First-principles data

Crystal & Symmetry & Case & Functional & Remark & Result \\
\hline
CuZnF4(101) surface & C2/c, #15 & top layer 2 F, then CuZn & r2SCAN & - & sphere-integrated magnetic moment of the topmost copper atoms 0.76 μ_B \\
KNdW2O8 & C2/m & (11-1) surface, ending in O over O, O and WO2 & r2SCAN & - & change in distance of the outermost O atoms from the slab midplane on relaxation 0.38 angstrom \\
Rb2Ag4S3 & C2/m & interstitial S, in the growth that favours it most & r²SCAN with HSE06 band edges & further charges may be stable & energy of defect formation with the Fermi level at the gap centre 0.92 eV \\
Cu2MgSnTe4 & I-42m, #121 & vacant Mg site (Va_Mg), at the allowed chemical potentials that minimize its formation energy & r²SCAN+rVV10 with HSE06 band edges & further charges may be stable & formation energy in the 0 charge state with the Fermi level at the valence band maximum 1.45 eV; formation energy in the -1 charge state with the Fermi level at the valence band maximum 1.51 eV; formation energy in the -2 charge state with the Fermi level at the valence band maximum 1.73 eV \\